Computed values

r²SCAN run on strontium titanium carbide SrTiC (#129) finished: formation enthalpy = -0.38 eV per atom
r²SCAN run on cobalt manganese germanide Co2MnGe (#225) finished: highest magnetic moment on any atom = 3.17 Bohr magnetons, μ_0M_s = 1.27 T, modulus of the electron spin polarization P(EF) = 80 %, energy by which FM order is favored over the best competing order = 150 meV per magnetic atom [experiment: ordered moment 3.6 μB (L21, for Mn), saturation magnetisation 1.307 T (bulk)]
r²SCAN run on Y-Mn-Co compound YMn2Co (#13) finished: formation enthalpy = -0.07 eV per atom
r²SCAN run on Fe5B3 (I4/mcm), (103) surface finished: γ_surf = 2.73 J/m²
r2SCAN+rVV10 run on CaPb3OSe3 (100) surface (#123) (remark: perhaps lowered by a distortion) finished: γ_surf = 0.20 J/m²
r²SCAN run on Ba2TiSiP4 (#70) finished: density = 3.74 g/cc, ΔE vs. competing phases = 84 meV atom⁻¹, cohesion energy = 4.38 eV per atom
r2SCAN+rVV10 run on lanthanum zinc nickel sulfide La2ZnNiS6 (#7) finished: calculated Eg = 0.29 eV
LAK run on calcium gold ruthenium oxide Ca2AuRuO6 (#74) (remark: the magnetic order is undecided) finished: total magnetic moment per atom = 0.30 μB per atom